Calculations on Np$_{3}$AgRb$_{2}$O$_{12}$ (R$\bar{3}$m) with r2SCAN meta-GGA yield an energy above hull of 53 meV/atom, a cohesive energy of 5.25 eV/atom, a density of 6.19 g/cm³ and a formation energy with spin-orbit coupling of -2.441 eV/atom. Calculations on CaRb$_{2}$I$_{2}$Br$_{2}$ (I4/mmm) with r2SCAN meta-GGA yield a r2SCAN gap without the coupling of 4.64 eV. With r²SCAN shifted to the HSE06 gap, we obtain for Nb$_{3}$Cs$_{4}$Si$_{4}$O$_{17}$ (C2/m) a refractive index at long wavelengths of 2.33, an electronic permittivity of 5.42, a birefringence at long wavelengths of 1.209, a birefringence at 589 nm of 1.438, an onset of direct absorption at 1 per μm of 1.03 eV and a theoretical onset above band gap of 0.20 eV. Calculations on Fe2HfIn (Pmma) with r2SCAN meta-GGA yield a resistivity times mean free path along worst axis of 86.8 ×10⁻¹⁶ Ω m². With HSE06 hybrid DFT, we obtain for MnBi$_{4}$S$_{7}$ (C2/m) a theoretical band gap of 1.5 eV. Calculations on Sn$_{4}$Ni$_{2}$Y$_{3}$ (C2/m) with r2SCAN meta-GGA yield a mean Bader charge (Y) of 1.67 e, a mean Bader charge (Ni) of -0.81 e and a mean Bader charge (Sn) of -0.85 e. Calculations on C$_{18}$H$_{20}$CuN$_{6}$O$_{8}$ (P$\bar{1}$) with r²SCAN+rVV10 yield an electron mass (along [1−10]) of 6.2 m_e. Calculations on TaIrAl2 (P4/mmm) with r2SCAN meta-GGA yield a nearest neighbours (Ir–Al) of 2.57 Å and a nearest neighbours (Ta–Al) of 2.86 Å.